Calculated properties

Crystal; System; Theory; Total magnetic moment per atom [Bohr magnetons per atom]
PtNiAl3; slab cut parallel to the (11-20) plane, ca. 8 Å thick, outermost aluminum exchanged for cobalt; DFT (r2SCAN); 0.7